## KNaTiF6 (space group P312), +3% biaxial strain in the (10-10) plane
DFT-PBEsol results
average volume per atom: 17.2 A^3/atom

## RbNaMg2P2 (space group P4mm)
r2SCAN+D4 results
average volume per atom: 24.9 A^3/atom

## SnSe3 (space group P4/mmm)
DFT-r2SCAN results
average volume per atom: 24.6 A^3/atom

## Zn2Al (space group Fm-3m)
vdW-DF3-opt2 results
average volume per atom: 17.7 A^3/atom

## BaCaZn2Ge2 (space group P-3m1)
DFT-r2SCAN results
average volume per atom: 24.4 A^3/atom

## SnPtS2Te2 (space group P2/m)
r2SCAN+rVV10+SOC results
average volume per atom: 25.9 A^3/atom

## Ba2SrCaCu (space group P4/mmm)
DFT-PBEsol results
average volume per atom: 45.1 A^3/atom

## TaInS2 (space group P-6m2), -1.2% uniaxial strain along [0001]
WC results
average volume per atom: 20.1 A^3/atom